DFT results

Calculations on TaSi$_2$ in Cmcm with SG4 yield a theoretical band gap E$_g$ of 0.00 eV. When TaSi2 (P6222) is measured, the band gap is 0 eV (a metal, no gap).

With rev-vdW-DF2, we obtain for NaCd2GaS4 in I-42m a volume per atom of 24.8 A^3/atom.

With r2SCAN meta-GGA, we obtain for SrIrFeGe$_2$ in I-4m2 a crystallographic density D$_x$ of 8.460 g cm⁻³, an average nearest-neighbour interatomic distance of 2.623 Å and an avg. distance from Ir to its 4 NNs of 2.463 Å.

With PET-OMAD-S (machine-learned potential), we obtain for Al$_5$P$_4$As in I-4m2 a formation energy of -0.54 eV/atom.